Computed values

Compound & Case & Theory & Remark & O K-edge onset energy (σ = 0.25 Mb) [eV] & O K-edge XAS centroid (528–548 eV) [eV] & Oxygen K-edge absorption peak energy (1st of 3 peaks) [eV] & O K-edge photoabsorption peak location (no. 2 of 3) [eV] & Energy of the 3rd of 3 peaks in the O K-edge XAS spectrum [eV] \\
\hline
low-density a-InGaZnO$_4$ model with ρ = 5.53 g·cm⁻³ & O atom (neighbours Ga at 1.90 Å (which has 4 O), Zn at 2.03 Å (4 O), Zn at 2.05 Å (4 O), Zn at 2.08 Å (4 O)), defect-free, quenched sample 3, 1 eV broadening, energy scale calibrated to ZnO's measured peak & r2SCAN with half a core hole & such values missed their lab check; a learned potential made the glass & 532.38 & 538.90 & 534.7 & 539.4 & 547.4 \\